PET-OMat-S (machine-learned potential) gives In2Al (space group I4/mmm) a formation energy of 0.14 eV/atom.

DFT-PBEsol gives Al$_{4}$Sb$_{3}$As (space group P-43m) a formation energy of -0.14 eV/atom.

DFT (LDA) gives Ni$_{8}$PdPtFe$_{2}$ (space group Pm) (remark: doubtful: it includes the strain energy of another functional's geometry) a formation energy of 0.01 eV/atom.

DFT-PBE predicts that AlGaAs$_{2}$ (space group Cm) (Cm configuration) has a formation energy of -0.42 eV/atom.